Cd₃Mg₂Te₅ (space group No. 160) by PET-OMAD-S (machine-learned potential) => E_form -0.56 eV/atom